Crystal; Space group; System; Functional; Average In–Te nearest-neighbor distance [Å]; Average La–Te nearest-neighbor distance [Å]
In0.233La0.767Te; Fm-3m; random alloy; r2SCAN+rVV10; 3.28; 3.25